{"compound": "otherwise clean Si(001)-2×1", "system": "reaction BH2* → BH* + H* (decomposition of an adsorbed fragment; the group's H moves to a surface Si atom that is three or more bonds from its site, and its B atom bonds to a surface Ge atom that is bonded to its site) at the two atoms of one dimer (Ge-BH2 and Ge-H), 2.36 nm² cell", "method": "rev-vdW-DF2//r²SCAN+rVV10", "remark": "r2SCAN+rVV10 missed its lab check on barriers; a state with two lone dangling bonds may have a lower, spin-polarized form; the surface rearranged as it relaxed", "ΔE‡ [eV]": 1.45, "activation energy for the back reaction [eV]": 1.02}
{"compound": "amorphous Ta2O5 with 4.7 OH/nm²", "system": "reaction Hf(OiPr)4 → Hf(OiPr)3* + OiPr* (Hf(OiPr)4 = tetraisopropoxohafnium), cell footprint 1.27 nm²", "method": "optB88-vdW//r²SCAN+rVV10", "remark": "r2SCAN+rVV10 missed its lab check on barriers; crowded by its periodic images; one patch of a glass that a learned potential made; the adsorbed molecule has a nearly broken bond; the saddle may be that of another motion; the slab has a lower form", "ETS − EIS, with the adsorbed state as initial state (IS) [eV]": 0.87}
{"compound": "2×1 reconstruction of the clean Si(001) surface", "system": "reaction SiH3CH3(g) → SiH2CH3* + H* (dissociative adsorption) at the two atoms of one dimer (bare Si and bare Si), cell cross-section 2.36 nm² parallel to the surface", "method": "HSE06-D3(BJ)//r²SCAN+rVV10", "remark": "r2SCAN+rVV10 missed its lab check on barriers", "surface reaction barrier from the adsorbed reactant, E_act [eV]": 0.38, "apparent barrier referenced to separated reactants [eV]": -0.35, "activation energy for the back reaction [eV]": 2.06, "energetic span of the reaction path (largest rise from any state to a later one) [eV]": 0.38}
{"compound": "a-Si3N4 with 4.3 NH2/nm² and 4.3 NH/nm²", "system": "reaction [C4H10N]H* + RuO4 → [C4H10N]ORuO2(OH)* at a full inhibitor layer of butylamine (bound by BuNH2 → C4H11N*; 1.7 per nm²), less one molecule per cell,, cell footprint 1.16 nm²", "method": "HSE06-D3(BJ)//r²SCAN+rVV10", "remark": "not checked against measurements; a higher saddle may lie on the way; a lower path may exist; an unconfirmed saddle; its edge-sharing tetrahedra may be unusually reactive; one patch of a glass that a learned potential made; the adsorbed precursor is ionized, so this holds only at about one per cell; the slab has a lower form", "ETS − EIS, with the adsorbed state as initial state (IS) [eV]": 0.86}
{"compound": "α-cristobalite SiO2(101) with a single-silanol density of 4.9 × 10^14 cm⁻²", "system": "etch step (*O)3Si(OH) + HF(g) + HF(g) → (*O)3SiF + HF(g) + H2O(g) (HF replacing OH, with a second HF as the proton's relay), simulation cell with a 1.63 nm² cross-section parallel to the surface", "method": "RPBE//r²SCAN+rVV10", "remark": "r2SCAN+rVV10 missed its lab check on barriers", "forward activation barrier starting from the adsorbed reactant [eV]": 1.09, "energy of the TS referenced to the separated reactants [eV]": 0.41, "reverse activation energy from the adsorbed products [eV]": 1.56, "overall activation energy with desorption included, taken as the largest climb from any state to a later one [eV]": 1.09}
{"compound": "clean germanium (001) 2×1 surface under an equibiaxial in-plane strain of −3.0%", "system": "reaction Ge2H6(g) → GeH3* + GeH3* (dissociative adsorption; the two halves go to facing atoms of two dimer rows) at whichever two nearby dimer atoms give the lowest path (bare Ge and bare Ge), cell cross-section 2.41 nm² parallel to the surface", "method": "HSE06-D3(BJ)//r²SCAN+rVV10", "remark": "r2SCAN+rVV10 missed its lab check on barriers", "surface reaction barrier from the adsorbed reactant, E_act [eV]": 0.61, "apparent barrier referenced to separated reactants [eV]": -0.19, "activation energy for the back reaction [eV]": 1.45, "energetic span of the reaction path (largest rise from any state to a later one) [eV]": 0.61}
{"compound": "4H-SiC(0001) with bilayer steps and an adsorbed H layer", "system": "reaction Al(CH3)3(g) + H* → Al(CH3)2* + CH4(g) (exchange with a surface group; the two bonds swap partners) at a surface C atom at a step's edge, cell cross-section 2.62 nm² parallel to the surface", "method": "rev-vdW-DF2//r²SCAN+rVV10", "remark": "not checked against measurements", "surface reaction barrier from the adsorbed reactant, E_act [eV]": 1.79, "apparent barrier referenced to separated reactants [eV]": 1.33, "reverse activation energy from the adsorbed products [eV]": 2.06, "overall reaction barrier, maximum energy rise from any state to a subsequent state, including product desorption [eV]": 1.79}
{"compound": "Co(0001) clean surface", "system": "reaction aniline → NHPh* + H* (dissociative adsorption), cell cross-section 0.84 nm² parallel to the surface", "method": "r²SCAN+rVV10", "remark": "this method missed its lab check on barriers", "surface reaction barrier from the adsorbed reactant, E_act [eV]": 0.90, "apparent barrier referenced to separated reactants [eV]": -1.19, "activation energy for the back reaction [eV]": 0.51, "energetic span of the reaction path (largest rise from any state to a later one) [eV]": 0.90}